First-principles data

A Ca_Pd center in Pd (Fm-3m, no. 225) (1 in 27) was studied in r²SCAN+SOC, where its density of states within about 0.4 eV of the Fermi level equals 1.535 states/eV per atom.
TiAg5 (P4/mmm) was studied in DFT (PBEsol), where its density of states within about 0.4 eV of the Fermi level equals 0.634 states/eV per atom.
Within HSEsol, a Ni_Pt center (site 1 of 3) in La2Pt4Al3Si (P-4m2, no. 115) (1 in 16) is found to have a density of states within about 0.4 eV of the Fermi level of 0.481 states/eV per atom.
Cu6BiAsS8 (F-43m, no. 216) was studied in DFT (LDA), where its density of states within about 0.4 eV of the Fermi level equals 0.527 states/eV per atom.
Within DFT (PBEsol), a Te_Nb× center (next to 3 Nb, 1 Se and 5 Te) in Nb4GaTe6Se2 (Imm2, no. 44) (26-atom cell) is found to have a density of states within about 0.4 eV of the Fermi level of 0.417 states/eV per atom.
Within MN15-L, Sr2Zn3InGe4 (P-4m2) is found to have a density of states within about 0.4 eV of the Fermi level of 0.225 states/eV per atom.
Within hybrid DFT (HSE06), an Ag_Cu center (site 3 of 3) in Cu2C3S3 (P-1, no. 2) (1 in 8) (remark: doubtful: the average over energy may be far from the value at the Fermi level itself, and can even change the other way) is found to have a density of states within about 0.4 eV of the Fermi level of 0.109 states/eV per atom.
MgY3Ag4 (P4/mmm, no. 123) was studied in DFT (PBEsol), where its density of states within about 0.4 eV of the Fermi level equals 0.742 states/eV per atom.
Within hybrid DFT (HSE06), a Cr_V center in B2 VRu (Pm-3m, no. 221) (25% Cr) is found to have a density of states within about 0.4 eV of the Fermi level of 0.504 states/eV per atom, a spin polarisation near the Fermi level of 72.09 %, a net spin moment of the cell of 5.316 μB and a largest spin moment on one atom of 3.267 μB.
MnAsS4 (C2/m, no. 12) was studied in DFT (LDA), where its density of states within about 0.4 eV of the Fermi level equals 0.314 states/eV per atom, its spin polarisation near the Fermi level equals -47.76 % and its largest spin moment on one atom equals 2.342 μB.
Within DFT (LDA), Cu4GaP10 (R3m, no. 160) is found to have a density of states within about 0.4 eV of the Fermi level of 0.336 states/eV per atom.
Within DFT (r2SCAN), a H_i× center in CaYPd6 (P-6m2, no. 187) (24-atom cell) is found to have a density of states within about 0.4 eV of the Fermi level of 0.567 states/eV per atom.